r2SCAN predicts that Zr₇N₈ [#2] has an elongation of the equilibrium shape of 1.01, a flatness of the equilibrium shape of 1.04, a share of the equilibrium shape on its main form of face of 30 %, a mean surface energy of the equilibrium shape of 1.475 J/m², a formation energy of a 5 nm particle of -1.716 eV per atom and a sphericity of the equilibrium shape of 0.83.
r²SCAN+rVV10 gives MgZnS₂ [#115] an elongation of the equilibrium shape of 1, a flatness of the equilibrium shape of 1.02, a share of the equilibrium shape on its main form of face of 65 %, a mean surface energy of the equilibrium shape of 0.72 J/m², a formation energy of a 5 nm particle of -1.166 eV per atom and a sphericity of the equilibrium shape of 0.911.